DFT results

We ran HSE06 on r2SCAN geometries on an In atom (bonded to 4 O; 1.81 Å from the defect) at an O vacancy (charge +2; the missing O was bonded to 1 In, 1 Ga and 1 Zn; nearest metals In at 1.8 Å, Zn at 2.1 Å, Ga at 2.5 Å, Zn at 2.8 Å and Zn at 3.1 Å) in amorphous InGaZnO4 with a low mass density of 5.24 g cm⁻³ (remark: such values missed their lab check, which had only other elements; a learned potential made the glass; includes a lasting rearrangement of the glass) and found that its quadrupole coupling C_Q of ¹¹⁵In is -157 MHz.